DFT results

Compound  Space group  Functional  Result
InVI4  C2/m, monoclinic  r²SCAN+U+rVV10  number of electrons in occupied 5s states per In atom 1.5; indium 5s band centre (filled states only, Fermi level at zero) -4.45 eV; number of electrons in occupied 5p states per In atom 1.4; number of electrons in occupied 3d states per V atom 3.7; vanadium 3d band centre (filled states only, Fermi level at zero) -1.97 eV; number of electrons in occupied 5p states per I atom 5.3
Zr3Ru3Ge2B  P-62m, hexagonal  DFT-r2SCAN  number of electrons in occupied 4d states per Zr atom 3.0; zirconium 4d band centre (filled states only, Fermi level at zero) -2.99 eV; number of electrons in occupied 4d states per Ru atom 7.3; ruthenium 4d band centre (filled states only, Fermi level at zero) -2.90 eV; number of electrons in occupied 4s states per Ge atom 1.3; germanium 4s band centre (filled states only, Fermi level at zero) -9.67 eV
AgC2N3  Pnma, orthorhombic  r²SCAN+rVV10 shifted to the HSE06 gap  optical absorption edge at 1 μm⁻¹ (direct transitions only) 4.99 eV; calculated absorption edge offset above Eg 0.30 eV; optical absorption edge at 10 μm⁻¹ (direct transitions only) 5.09 eV; α_direct at λ = 589 nm 0.00 per μm; theoretical maximum power conversion efficiency of a 0.5 μm thick solar cell from direct absorption 0.0 %
K6Be4O(CO3)6  R-3, rhombohedral  DFT-r2SCAN  electron DOS mass mde 0.79 m₀; conduction band effective density of states Nc at 300 K 1.8e+19 cm^-3; energy offset of the second conduction band from the first 0.79 eV; hole density-of-states effective mass 33 m₀; effective valence band density of states (300 K) 4.7e+21 cm^-3; energy separation ΔE to the next valence band 0.00 eV
BaCu2S3  Immm, orthorhombic  DFT-r2SCAN  mean Bader atomic volume of barium 25.8 Å^3; mean Bader atomic volume of copper 11.9 Å^3; mean Bader atomic volume of sulfur 23.9 Å^3
ScCoGa2  Pnma  DFT-r2SCAN  CIE L* 78; a* value -2; CIELAB b* 5; chroma C* 6
RhPt2  Cmcm, orthorhombic  DFT-r2SCAN  ε2 at 0.5 eV excluding the intraband (Drude) term 128; ε2 at 0.75 eV excluding the intraband (Drude) term 85; ε2 at 1 eV excluding the intraband (Drude) term 59; ε2 at 1.25 eV excluding the intraband (Drude) term 46; ε2 at 1.5 eV excluding the intraband (Drude) term 37; ε2 at 2 eV excluding the intraband (Drude) term 26
La3Ga2Si3  Cmcm, orthorhombic  DFT-r2SCAN  total magnetic moment per atom 0.06 Bohr magnetons per atom
NiMn4O8  C2/m, monoclinic  r²SCAN+U  density ρ 4.76 g cm⁻³
Y3Mn2Ga9  Immm, orthorhombic  DFT-r2SCAN  EFG Vzz (Mn) 2.04 ×10²¹ V/m²; Mn-site field-gradient asymmetry parameter 0.90; absolute value of eQV_zz/h at the manganese nucleus 16.3 MHz; highest Mn NQR frequency 4.38 MHz
Y6As2P3Te  C2/m, monoclinic  DFT-r2SCAN  CIE L* 65; a* value -1; CIELAB b* 0.00; chroma C* 1
SrB4Se7  Pmn21, orthorhombic  DFT-r2SCAN  rate of change of the band gap with pressure -9.8 meV/GPa; calculated dE_g/d ln V 0.54 eV; calculated slope of the minimum direct gap vs. ln(V/V0) 2.70 eV; bulk modulus B 55.2 GPa